Crystal; Symmetry; Functional; Remark; Formation energy referenced to the Cm phases of HfZrPtS6 and HfZrPtTe6 [meV/atom]
HfZrPtTeS5; Cm; OFR2; doubtful: it includes the strain energy of another functional's geometry; 12.52
monoclinic Hf1 Pt1 S2 Te4 Zr1; Cm; BLYP; doubtful: it includes the strain energy of another functional's geometry; 99.03
monoclinic Hf1 Pt1 S1 Te5 Zr1; Cm; rVV10; -; 36.25